DFT results

N_3≡P configuration, P substituting for the dangling-bond Si, near the interface of Si3N4 on the polar Al0.25Ga0.75N faces, 5.1 Å deep in a-Si3N4 on N-face Al0.25Ga0.75N (000-1), interface 2 by HSE06 (remark: one site in one model; a metastable level; the defect moves or rebonds away from this site; a nearby site is lower; a lower state of another sort isn't counted; this method missed its lab check) → (+2/+1) charge transition level above the VBM of Al0.25Ga0.75N 1.43 eV
N at the O site near the SiO2-on-Al0.25Ga0.75N polar-face interfaces, 2.2 Å into amorphous SiO2 from interface 1 (metal-polar Al0.25Ga0.75N(0001)/SiO2), site bonded to 2 Si by HISS (remark: one site in one model; the same calculation in HSE06 missed its lab check) → (+1/0) charge transition level above the VBM of Al0.25Ga0.75N 1.63 eV
Ga dangling bond (backed by three N) with added SH near the interface of Al2O3 on Al0.25Ga0.75N(0001), 0.8 Å inside Al0.25Ga0.75N from interface 1, Al2O3/Al0.25Ga0.75N on the (0001) Ga face by HSE06 (remark: one site in one model; a lower structure may be missing; the passivant also bonds to other atoms; the passivant doesn't stay bonded at the defect; the defect moves or rebonds away from this site; a nearby site is lower; a lower state of another sort isn't counted; its depth differs with its charge; this method missed its lab check) → (+1/0) charge transition level above the VBM of Al0.25Ga0.75N 1.47 eV